Computed values

Compound; Symmetry; Method; Electron effective mass [m_e]
BiGaCrO6; P42nm; r2SCAN meta-GGA; 5.00
Ba2SrMoO6; I4/m; r2SCAN meta-GGA; 1.00
YNb(PO4)2(SO4); Cc; r2SCAN meta-GGA; 5.60
SrPb3Se4; I4/mmm; r²SCAN+rVV10; 0.18